First-principles data

According to HISS, H_i near the SiO2/Si0.75Ge0.25(110) interface, Si0.75Ge0.25 coherently strained to Si (9.4 Å into the Si0.75Ge0.25 from interface 2, bonded to 1 Ge + 1 Si at charge +1, bonded to 1 Si at charge -1) (remark: one site in one model; a metastable level in HSE06; includes a wider rearrangement of the stack; its depth differs with its charge; the same calculation in HSE06 missed its lab check) has a trap energy ET − EV for the 0/-1 transition, with respect to the Si0.75Ge0.25 valence band of 0.58 eV.